First-principles data

We ran r2SCAN+rVV10//rev-vdW-DF2 on the reaction cyclo[CH2CH2CH2CH2CH2CH]* → cyclo[CH2CH2CH2CH2CHCH]* + H* on Rh(100) (remark: not checked against measurements) and found that its ΔEr (each adsorbed species calculated separately) is -0.46 eV.
When an O atom (bonded to 2 Ga and 2 Zn; 3.91 Å from the defect) at an O vacancy with one H 2.3 Å away (charge -1; as H on metal; the missing O was bonded to 2 In and 2 Ga; the metals nearest to the vacant site are In at 1.8 Å, Ga at 2.2 Å, In at 2.4 Å, Ga at 2.4 Å and In at 2.8 Å) in non-crystalline In–Ga–Zn oxide with [In]:[Ga]:[Zn] = 3:2:1 is calculated with r²SCAN (remark: such values missed their lab check; a learned potential made the glass; metals trap two of the electrons, and in HSE06 such forms are almost never as stable as charge +1), the ¹⁷O quadrupolar coupling constant C_Q is 2.29 MHz and the asymmetry parameter η of the electric field gradient tensor is 0.43.
We ran RPBE on r2SCAN geometries on dissolved Nb in Ti2N [P42/mnm] (rich limits set by the pure elements or spontaneous vacancies, ignoring other compounds) (remark: not checked against measurements) and found that its equilibrium activation energy for diffusion by the interstitial mechanism, relative to its most stable site (Ti-rich limit) is 5.89 eV and its equilibrium activation energy for diffusion by the interstitial mechanism, relative to its most stable site (N-rich limit) is 7.67 eV.
We ran CCSD(T) with a fixed core hole on r2SCAN+rVV10 geometries on a Si atom (bonded to 3 H and Si; one of 2 alike) of gaseous disilane (Si2H6) (isolated molecule) and found that its XPS chemical shift of Si 2p3/2 vs. Si bonded to 4 H in SiH4(g) is -0.51 eV.
We ran RPBE ΔSCF on r2SCAN+rVV10 geometries on an O atom (in OH; bonded to H, and to 3 Ta of the surface; one of 2 alike) of reacted H2O2 (split into 2 × OH (on Ta)) on Ta(110) (clean surface) (coverage 0.81 per nm²) (remark: other products may be lower) and found that its O 1s core-level binding energy (CLBE, Fermi-level reference, aligned to one measured peak) is 532.77 eV.
When interstitial H in amorphous In-Sn-Zn-O with an In:Sn:Zn atomic ratio of 4:1:1 (18 sampled sites that can trap electrons, Fermi level at the conduction band minimum) is calculated with HSE (remark: a learned potential made the glass; not checked against measurements), the proportion of sites with a stable charge of +1 is 100 %.
When CO adsorbed on the bare (111) facet of Au (coverage 0.86 per nm², intact) is calculated with r2SCAN+rVV10 (remark: the real surface's reconstruction is left out), the surface deformation energy is 0.08 eV, the ΔE_def of the adsorbate is 0.00 eV, the adsorbate-slab interaction energy, excluding deformation energies is -0.60 eV, the adsorption energy contribution from nonlocal vdW correlation is -0.18 eV, the ΔZPE_ads is 0.04 eV and the highest normal-mode wavenumber of the adsorbate in the harmonic approximation is 2131 cm^-1.
We ran r²SCAN on the scandium–vacancy pair moving on the aluminum sublattice in θ-aluminium oxide (path: the lowest for long-range travel along one line, charge -3) (remark: a rival form or path lies close; not checked against measurements) and found that its migration energy Em at ΔV/V0 = -1.5% (hydrostatic) is 2.538 eV, its migration energy Em at ΔV/V0 = +1.5% (hydrostatic) is 2.515 eV, its migration energy at +2% biaxial strain in the (001) plane is 2.465 eV, its Em under [100] uniaxial stress at -1% strain is 2.464 eV and its Em under [100] uniaxial stress at +1% strain is 2.602 eV.
When Ir segregated at the Σ5 (310)[001] symmetric tilt grain boundary in bcc Mo (substituting on the most compressed Mo site, one solute atom per 0.78 nm²) is calculated with r²SCAN (remark: this method missed its lab check), the E_seg relative to a substitutional site in bulk Mo (negative if bound) is -0.04 eV.
When a beryllium–arsenic defect pair (Be(Ga)–As(N)) in GaN (gallium(III) nitride) (charge +1, Cs symmetry, local vibrational mode: the highest of 7) is calculated with r²SCAN (remark: the structure may be metastable in r2SCAN; the structure changed as it relaxed; may lie within the host's longitudinal optical band), the proportion of the vibrational mode's kinetic energy localised on the beryllium of the defect is 0.47, the KE(N)/KE(mode) for N at 1.70 Å from defect Be (higher ratio of 2 such atoms) is 0.18, the fraction of the mode's kinetic energy on an N atom 1.70 Å from the defect's Be (smaller fraction of 2 such atoms) is 0.12, the fraction of the mode's kinetic energy on one N atom 1.71 Å from the defect Be atom is 0.03 and the angle between the c axis and the displacement of the defect Be atom is 38 deg.
We ran HSE06-D3(BJ)//r2SCAN+rVV10 on the ligand transfer F* + HfCl4 → Cl* + HfFCl3, which hands Cl to a top Si atom (originally bonded to 3 O and 1 F) on α-cristobalite SiO2(101) with an F coverage of 4.9 nm⁻² (1.63 nm² cell) (remark: r2SCAN+rVV10 missed its lab check on barriers; a higher saddle may lie on the way) and found that its activation energy Ea, referenced to the adsorbed state is 1.05 eV, its transition-state energy vs. reactants at infinite separation is 0.55 eV, its reverse barrier from the adsorbed products is 0.79 eV and its effective activation energy Ea,eff (largest uphill climb from any state to a later one, desorption included) is 1.05 eV.
We ran ωB97X-D3(BJ) on the gas-phase insertion AlH(CH3)2 + GeH2 → Al(GeH3)(CH3)2 and found that its molar reaction entropy ΔrS at T = 298 K and p = 1 bar is -142.8 J/(mol K) and its ΔZPVE from reactants to products is 15.1 kJ/mol.
When Au_B substitutional defect at a 90° Shockley partial with B core in BAs (boron arsenide) [F-43m, No. 216] (Burgers vector 1/6⟨112⟩, line along ⟨110⟩, glide plane (111), core structure: glide set, with the double-period reconstruction, one defect per 13.5 Å of line) is calculated with dielectric-dependent r2SCAN hybrid on r2SCAN geometries (remark: the same calculation in r2SCAN missed its lab check in Si), the binding energy to the dislocation (positive = attractive) for a mid-gap Fermi level, charge state 0 at the core and -1 in the bulk is 2.05 eV.
When interstitial O at the asymmetric 35.4° grain boundary (1 -4 1)/(-11 -4 5) (Σ27) in fcc Ir (site ranked 64 of 123 from the most stable by a learned potential, 1.06 solute atoms per nm²) is calculated with r²SCAN (remark: not checked against measurements), the solute energy relative to that at its most favourable site in bulk Ir (negative values indicate a segregation tendency) is -0.54 eV.
We ran LAK on r2SCAN geometries on a Zn atom (bonded to 4 O; 3.89 Å from the defect) at an O vacancy (charge +2; the missing O was bonded to 3 In and 1 Zn; nearest metals In at 2.1 Å, In at 2.4 Å, In at 2.7 Å, Zn at 2.8 Å and Zn at 3.4 Å) in non-crystalline In–Ga–Zn oxide with [In]:[Ga]:[Zn] = 2:1:3 (remark: such values missed their lab check; a learned potential made the glass; includes a lasting rearrangement of the glass) and found that its ⁶⁷Zn quadrupolar coupling constant C_Q is 22.4 MHz.
When the transition state of the gas-phase ligand exchange WOCl4 + In(CH3)3 → WO(CH3)Cl3 + In(CH3)2Cl (singlet path, step 1 of 2) is calculated with ωB97X-D3(BJ), the imaginary frequency magnitude is 74 cm^-1 and the sum of Hirshfeld charges on the atoms of the first reactant is 0.04 e.